Computed values

## 2H-SiC (P63mc), -4.5% uniaxial strain along [0001]
mBEEF results
elastic strain energy: 38.84 meV per atom
uniaxial stress (tension positive): -27.03 GPa

## Si2GeSn (R3m), +0.8% biaxial strain in the (0001) plane
PET-MAD-S 1.6 (machine-learned potential) results
elastic strain energy: 1.346 meV per atom
direction-averaged in-plane stress σ$_{ip}$ (positive for tension): 1.107 GPa

## AgInSe$_{2}$ (R$\bar{3}$m, #166), +1.5% (11$\bar{2}$0) biaxial strain
MACE-MPA-0 (machine-learned potential) results
elastic strain energy: 2.732 meV per atom
direction-averaged in-plane stress σ$_{ip}$ (positive for tension): 1.235 GPa

## 1T-HfSe$_{2}$ (P$\bar{3}$m1, #164), uniaxially strained by -0.8% along [1$\bar{1}$00]
rev-vdW-DF2 results
elastic strain energy: 0.597 meV per atom
uniaxial stress (tension positive): -0.962 GPa

## LuSb2O4Cl (P4/mmm), under biaxial strain of +1.6% in the (100) plane
DFT-PBEsol results
elastic strain energy: 2.995 meV per atom
direction-averaged in-plane stress σ$_{ip}$ (positive for tension): 1.957 GPa

## BaCaS$_{2}$ (R$\bar{3}$m, #166), -0.8% (0001) biaxial strain
DFT-PBEsol results
elastic strain energy: 1.017 meV per atom
direction-averaged in-plane stress σ$_{ip}$ (positive for tension): -0.711 GPa

## AlB$_{2}$P$_{2}$As (I$\bar{4}$m2, #119), +1% (001) biaxial strain
SCAN results
elastic strain energy: 2.279 meV per atom
direction-averaged in-plane stress σ$_{ip}$ (positive for tension): 2.466 GPa

## rutile HfO$_{2}$, (001) in-plane biaxial strain of +2%, no out-of-plane cell relaxation
DFT-PBEsol results
elastic strain energy: 13.50 meV per atom
direction-averaged in-plane stress σ$_{ip}$ (positive for tension): 8.758 GPa

## SiGe (R$\bar{3}$m, #166), +0.75% (0001) biaxial strain
GFN1-xTB (tight binding) results
elastic strain energy: 1.277 meV per atom
direction-averaged in-plane stress σ$_{ip}$ (positive for tension): 1.170 GPa

## LiAuH$_{2}$ (R$\bar{3}$m, #166), uniaxially strained by -1% along [11$\bar{2}$0]
DFT (LDA) results
elastic strain energy: 0.205 meV per atom
uniaxial stress (tension positive): -0.507 GPa

## full-Heusler TiRu$_{2}$Ge, +5.4% shear deformation between [110] and [001]
DFT-HSE06 results
elastic strain energy: 17.94 meV per atom
shearing stress: 7.851 GPa

## β-PbO2 (P42/mnm), -1.5% uniaxial strain along [100]
MACE-MPA-0 (machine-learned potential) results
elastic strain energy: 0.582 meV per atom
uniaxial stress (tension positive): -0.834 GPa

## rock-salt MgTe, +4.5% (111) biaxial strain
PET-OMat-S+D3(BJ) (machine-learned potential) results
elastic strain energy: 31.77 meV per atom
direction-averaged in-plane stress σ$_{ip}$ (positive for tension): 4.084 GPa

## CdSnZn2Te4 (I-4), -1.5% uniaxial strain along [001]
DFT-r2SCAN results
elastic strain energy: 0.389 meV per atom
uniaxial stress (tension positive): -0.237 GPa

## orthorhombic CsPbBr$_{3}$, uniaxial ε_[100] = +2.4%, ε$_{⊥}$ = 0
PET-OMAD-S+D3(BJ) (machine-learned potential) results
elastic strain energy: 1.551 meV per atom
uniaxial stress (tension positive): 0.576 GPa

## InGa$_{2}$Al$_{3}$Sb$_{6}$ (P3m1, #156), (11$\bar{2}$0) in-plane biaxial strain of +2%, no out-of-plane cell relaxation
DFT-r2SCAN results
elastic strain energy: 9.317 meV per atom
direction-averaged in-plane stress σ$_{ip}$ (positive for tension): 2.364 GPa

## SrCa3S4 (P4/mmm), +1.5% uniaxial strain along [110]
vdW-DF2 results
elastic strain energy: 1.804 meV per atom
uniaxial stress (tension positive): 1.424 GPa

## GaAl$_{3}$N$_{4}$ (R$\bar{3}$m, #166), -3% (0001) biaxial strain
TM results
elastic strain energy: 35.93 meV per atom
direction-averaged in-plane stress σ$_{ip}$ (positive for tension): -23.59 GPa

## Sn$_{3}$Pt$_{2}$S$_{8}$Se$_{2}$ (P3m1, #156), uniaxially strained by -1.5% along [11$\bar{2}$0]
r²SCAN+rVV10+SOC results
elastic strain energy: 2.147 meV per atom
uniaxial stress (tension positive): -2.104 GPa

## A-type La$_{2}$O$_{3}$, uniaxial ε_[1$\bar{1}$00] = +1.5%, ε$_{⊥}$ = 0
mBEEF results
elastic strain energy: 2.014 meV per atom
uniaxial stress (tension positive): 2.907 GPa

## GaAlP2 (P-4m2), -2.4% biaxial strain in the (110) plane
PET-OMat-S (machine-learned potential) results
elastic strain energy: 10.15 meV per atom
direction-averaged in-plane stress σ$_{ip}$ (positive for tension): -3.315 GPa

## SbSO (I4/mmm), +2% uniaxial strain along [110], other dimensions held
DFT-HSE06 results
elastic strain energy: 4.495 meV per atom
uniaxial stress (tension positive): 4.071 GPa

## Na$_{2}$LiTlI$_{4}$ (Cmmm, #65), -1% (010) biaxial strain
DFT (LDA) results
elastic strain energy: 1.023 meV per atom
direction-averaged in-plane stress σ$_{ip}$ (positive for tension): -0.549 GPa

## TiCoGe (P$\bar{6}$2m, #189), +3.6% (0001) biaxial strain
BEEF-vdW results
remark: doubtful
elastic strain energy: 15.23 meV per atom

## rhombohedral KNbO3 (R3m), +1.5% uniaxial strain along [1-100], other dimensions held
DFT-PBEsol results
elastic strain energy: 2.027 meV per atom
uniaxial stress (tension positive): 3.286 GPa

## CsAuF$_{6}$ (R$\bar{3}$, #148), -3% (10$\bar{1}$0) biaxial strain
DFT-PBEsol results
elastic strain energy: 2.952 meV per atom
direction-averaged in-plane stress σ$_{ip}$ (positive for tension): -0.909 GPa

## Ga$_{4}$AlP$_{2}$As$_{3}$ (R3m, #160), (0001) in-plane biaxial strain of +3%, no out-of-plane cell relaxation
DFT-r2SCAN results
elastic strain energy: 22.76 meV per atom
direction-averaged in-plane stress σ$_{ip}$ (positive for tension): 5.207 GPa

## ScInS$_{2}$ (P6$_{3}$/mmc, #194), -4.5% (0001) biaxial strain
r²SCANh results
elastic strain energy: 35.48 meV per atom
direction-averaged in-plane stress σ$_{ip}$ (positive for tension): -6.026 GPa

## PbSn2ZnS4 (Cm), -1.5% biaxial strain in the (100) plane
r²SCAN+SOC results
elastic strain energy: 1.772 meV per atom
direction-averaged in-plane stress σ$_{ip}$ (positive for tension): -0.749 GPa

## 4H-GaSe, uniaxially strained by -1% along [1$\bar{1}$00]
rVV10 results
elastic strain energy: 0.635 meV per atom
uniaxial stress (tension positive): -0.794 GPa

## CuAlSTe (Cc, #9), (001) in-plane biaxial strain of +3%, no out-of-plane cell relaxation
DFT-PBEsol results
elastic strain energy: 17.50 meV per atom
direction-averaged in-plane stress σ$_{ip}$ (positive for tension): 3.973 GPa

## NaLuPo$_{2}$ (R$\bar{3}$m, #166), uniaxially strained by +1.6% along [11$\bar{2}$0]
DFT-PBEsol results
elastic strain energy: 1.230 meV per atom
uniaxial stress (tension positive): 0.766 GPa